At the ωB97M-V/C-PCM//B3LYP-D4 level, aqueous Zr-O scission with NH3 as the etching species (Zr(OH)3-OZr(OH)3 cluster for ZrO2) (1 M etchant, 3 more waters treated explicitly, bond from the metal to the incoming group forms first) (remark: this method missed its lab check; the change with temperature is unreliable; the metal has fewer neighbors than in many solids, so may react far more easily than its film; the metal may hold too few waters; ωB97M-V's barriers on metals are below measured ones; forms with a further bridge, which can be much lower, were left out) shows a log10 of the Eyring rate per bond in s⁻¹ (80 °C, 1 mol/L of etchant) of 0.7.
At the PBEsol on r2SCAN+rVV10 geometries level, perovskite CaTiO3 with 1 La for Ca and 1 Ga for Ti in 8 formula units (one quasi-random cell, stress-free, space group P1, pseudocubic axes a ≤ b ≤ c) (remark: not checked against measurements) shows a mean Born effective charge of O along a of -3.00 e, a mean Born effective charge of O along b of -3.00 e and a mean Born effective charge of O along c of -3.00 e.
At the BEEF-vdW on rev-vdW-DF2 geometries level, an ordered monolayer of the carboxylic acid C13H26O2 (R-COOH → RCOO* + ½ H2, R = dodecyl) on bare Cu(111) (4.55 molecules per nm², 1 per cell) (remark: this kind of calculation missed its lab check; such changes were mostly too negative) shows a change in work function on coating of -0.88 eV.
At the r2SCAN level, interstitial F next to interstitial O in 4H-SiC [P63mc] (4H polytype, charge -1, on the C site with 4 Si at 1.88 to 1.90 Å) (remark: such values missed their lab check) shows an initial-state C 1s binding-energy shift from the perfect crystal (one atom 4.3 Å from the defect's centre) of -0.61 eV.
According to r2SCAN on r2SCAN+rVV10 geometries, an O atom (in C5H2F6O2; bonded to H and C; donating an H bond to O) of reacted hexafluoroacetylacetone (enol) (turned into C6H5F6O2 (with CH3 from the slab, on Si)) on low-cristobalite SiO2 (101) facet carrying trimethylsilyloxy groups at 2.4/nm² and OH at 2.4/nm² (adsorbate coverage of 0.61 per nm²) (remark: one of several forms of this termination; other products may be lower) has a Bader charge of O (ground state) of -1.22 e, a Bader charge of O (with the core hole, counting its charge) of -0.74 e and an adsorbate's gain of Bader electrons with the core hole (which overstates the charge transfer) of 0.18.
At the rev-vdW-DF2//r2SCAN+rVV10 level, the reaction [C4H7O]* + Hf(MeCp)2Me(OMe) → Me* + [C4H7O]Hf(MeCp)2(OMe)* (Hf(MeCp)2Me(OMe) = methoxo(methyl)bis(methylcyclopentadienyl)hafnium) at a full inhibitor layer of butanal (bound by butanal → C4H7O* + ½ H2; 3.8 per nm²) on bare Ru(0001) (1.57 nm² cell) (remark: not checked against measurements; an unconfirmed saddle) shows a transition-state energy (relative to the separated reactants) of 0.89 eV and an activation barrier (from the adsorbed state) of 1.60 eV.
According to r2SCAN with semicore states, a Zn atom (bonded to 4 O at 1.91 to 2.04 Å) in amorphous gallium-zinc oxide (2:1 Ga:Zn) (melt-quench model no. 2, without defects) (remark: such values missed their lab check; a learned potential made the glass) has a quadrupole coupling C_Q of ⁶⁷Zn of 25.4 MHz.
At the HSE06 level, Y replacing Sn in tetragonal rutile SnO2 (most stable configuration of each charge state) (remark: the supercell may bias an open shell's anisotropy; not checked against measurements) shows a lowest principal value of the elastic dipole (positive if it expands the crystal) (charge +1, Fermi level at the valence band top) of 6.8 eV, a middle principal value of the elastic dipole (positive if it expands the crystal) (charge +1, Fermi level at the valence band top) of 18.6 eV and a highest principal value of the elastic dipole (positive if it expands the crystal) (charge +1, Fermi level at the valence band top) of 20.6 eV.
According to r2SCAN, substitutional Cu on the Ru sublattice at an anti-phase boundary on (110) in cubic RuAl [Pm-3m] (shift vector 1/2[1-11], laterally offset from the ideal fault structure) has a distance from Cu to its nearest atom (on the site nearest the fault plane) of 2.591 Å, a distance from Cu to its nearest atom (far from the fault) of 2.636 Å and a relaxation volume (far from the fault) of -0.7 Å³.
At the r2SCAN+rVV10//rev-vdW-DF2 level, an adlayer of CH3O on Si-terminated C54-TiSi2(111) (1.36 nm² cell) (remark: not checked against measurements; the surface itself rearranges; lies above a mixture of thinner and denser layers in rev-vdW-DF2) shows a mean formation energy per adsorbate (4.4 per nm², against CH4(g), H2O(g) and H2(g)) of 0.09 eV.
At the LAK on r2SCAN geometries level, an O atom (bonded to 3 Ga at 1.83 to 2.01 Å) in Ga2O3 (amorphous) (melt-quench model no. 2, without defects) (remark: such values missed their lab check; a learned potential made the glass) shows a quadrupole coupling C_Q of ¹⁷O of 5.04 MHz.
According to ωB97M-V//ωB97X-D3(BJ), the gas-phase dissociation ZnMe(NiPr2)⁻ → Zn(NiPr2) + CH3⁻ (remark: not checked against measurements; the ion is at best metastable) has a dissociation energy at 0 K of 2.82 eV.
At the PBEsol level, C migration by the vacancy mechanism in rock-salt TiN [Fm-3m] (path: the lowest for long-range travel, on N's site, paired with a vacancy of N) (remark: a rival form or path lies close; not checked against measurements) shows a migration volume (positive if pressure raises the barrier) of 4.0 Å³, a slope of the migration barrier with tensile biaxial strain in the (001) plane (minimum over orientations) of -351 meV/%, a slope of the migration barrier with tensile biaxial strain in the (001) plane (maximum over orientations) of -6 meV/%, a slope of the migration barrier with tensile strain under uniaxial stress along [100] (minimum over orientations) of -146 meV/% and a slope of the migration barrier with tensile strain under uniaxial stress along [100] (maximum over orientations) of 141 meV/%.
According to r2SCAN + T-matrix and Boltzmann transport, Zn replacing Be in alpha-BeO (direction-averaged, at a neutral defect density of 1e20 cm^-3) (remark: this method missed its lab check) has a lattice thermal conductivity at 300 K (with only the defect's mass change) of 192 W/(m K) and a lattice thermal conductivity at 300 K (with only the defect's force-constant change) of 228 W/(m K).
At the optB88-vdW//rev-vdW-DF2 level, Mo(N(CH3)2) adsorbed on Mo(110) precovered with 10.7 O per nm² (simulation cell of 1.12 nm² in the surface plane) (remark: the same calculation in rev-vdW-DF2 missed its lab check on clean surfaces; the layer rearranges into a higher form than its reference, and a lower one may exist; the layer has a lower arrangement that the search missed) shows a formation energy (against Mo(s), CH4(g), NH3(g) and H2(g)) of 1.97 eV and a change in adsorption energy from the clean surface (positive if weaker) of 0.34 eV.
According to binary-encounter-Bethe (BEB) theory on Hartree-Fock orbitals with an ωB97M-V threshold, gaseous Mo(allyl)2 (name: bis(allyl)molybdenum) (remark: not checked against measurements; Hartree-Fock's electronic state may differ from DFT's; a ground state's spin is unsure) has a total electron-impact ionization cross section at 8 eV of 0.194 Å², a total electron-impact ionization cross section at 10 eV of 1.00 Å², a total electron-impact ionization cross section at 12 eV of 2.42 Å², a total electron-impact ionization cross section at 15 eV of 4.79 Å², a total electron-impact ionization cross section at 20 eV of 9.19 Å² and a total electron-impact ionization cross section at 30 eV of 15.4 Å².
At the HSE06 on r2SCAN geometries level, an O atom (bonded to 1 In and 2 Ga; 3.80 Å from the defect) at interstitial H (charge -1; as a hydroxyl; nearest metals Ga at 2.3 Å, In at 2.7 Å, Ga at 2.9 Å, In at 2.9 Å and Ga at 2.9 Å) in amorphous In-Ga-Zn-O (In:Ga:Zn = 2:2:1) (remark: such values missed their lab check; a learned potential made the glass; metals trap two of the electrons, and in HSE06 such forms are almost never as stable as charge +1) shows a quadrupole coupling C_Q of ¹⁷O of 5.41 MHz.
At the scalar-relativistic LDA level, an isolated Re⁰–Re⁰ atom pair (lowest electronic state found, relative to the separated-atom limit) (remark: not checked against measurements; lacks spin-orbit coupling, which matters here) shows an interaction energy (1.1 Å apart) of 161.2 eV, an interaction energy (1.2 Å apart) of 94.53 eV, an interaction energy (1.3 Å apart) of 53.69 eV, an interaction energy (1.4 Å apart) of 28.57 eV, an interaction energy (1.5 Å apart) of 13.30 eV and an interaction energy (1.6 Å apart) of 4.196 eV.
At the r2SCAN level, tetragonal (P42/nmc) Hf0.5Zr0.5O2 with Gd on 6.25% of the cation sites and compensating vacancies on 1.56% of the O sites (clamped to the polar phase's (001) plane at -1% biaxial strain, in its own lowest orientation, one quasi-random Hf15Zr15Gd2O63 cell) (remark: not checked against measurements; the tetragonal cell is distorted, and is tetragonal only on average) shows a mean optical permittivity of 4.80.
At the scalar-relativistic Hartree-Fock level, a pair of neutral Sc and Xe atoms in vacuum (energies in the center-of-mass system, collision at zero impact parameter, lowest state found) (remark: not checked against measurements) shows a distance of closest approach (at 1 eV) of 2.845 Å, a distance of closest approach (at 3 eV) of 2.357 Å, a distance of closest approach (at 10 eV) of 1.932 Å, a distance of closest approach (at 30 eV) of 1.571 Å, a distance of closest approach (at 100 eV) of 1.189 Å and a distance of closest approach (at 300 eV) of 0.889 Å.
At the r2SCAN+rVV10 level, the reaction Si-F + H2 → Si-H + HF of one molecule with one Si-F bond in fluorinated silicate glass (SiOF) containing 7 at.% F (Si36F8O68 cell) (one bond (1.58 Å) selected as representative, nearest neighbors of the attacked Si: F 1.58 Å, O 1.61 Å, O 1.61 Å, O 1.61 Å, leaving F bonded to 1 Si) (remark: barely checked against measurements; the glass is a bond-switching model; probably about 0.2 eV too low, to judge by coupled cluster on molecules) shows a transition-state energy (relative to the free gas and the empty glass) of 2.58 eV and an activation barrier (from the molecule's lowest state beside the bond) of 2.70 eV.
According to RPA+rSE@PBEsol//r2SCAN+rVV10, MoF6 on chlorinated monoclinic HfO2(-111) with 2.3 singly coordinated (terminal) and 6.9 bridging Cl per nm² (coverage 0.76 × 10¹⁴ cm⁻², molecular state) (remark: not checked against measurements) has an adsorption energy (negative if bound) of -0.33 eV.
At the PBEsol level, Si on Ge's site next to interstitial H in diamond-cubic Ge [Fd-3m] (at the measured lattice, charge +1, C3v symmetry) shows a bond length H-Si (at the defect, 64-site cell, one k-point) of 1.585 Å.
At the scalar-relativistic LDA level, a pair of neutral H and W atoms in vacuum (energies in the center-of-mass system, collision at zero impact parameter, lowest state found) (remark: not checked against measurements; lacks spin-orbit coupling, which matters here) shows a distance of closest approach (at 1 eV) of 1.172 Å, a distance of closest approach (at 3 eV) of 1.102 Å, a distance of closest approach (at 10 eV) of 0.953 Å, a distance of closest approach (at 30 eV) of 0.761 Å and a distance of closest approach (at 100 eV) of 0.543 Å.